Simulation summary

r²SCAN predicts that the 193Ir Mössbauer spectrum of intermetallic Ti3CoIr2 [#123] has an Ir isomer shift relative to Ir metal of 1.32 mm/s.

r²SCAN gives the 193Ir Mössbauer spectrum of intermetallic Ir2ZrAl [#139] an Ir isomer shift relative to Ir metal of 0.29 mm/s.

r²SCAN gives the 193Ir Mössbauer spectrum of intermetallic Ti6IrIn [#200] an Ir isomer shift relative to Ir metal of 1.73 mm/s.

r²SCAN gives the 193Ir Mössbauer spectrum of Cu1 Ga1 Ir1 Mg3 Y3 [#174] an Ir isomer shift relative to Ir metal of 2.19 mm/s.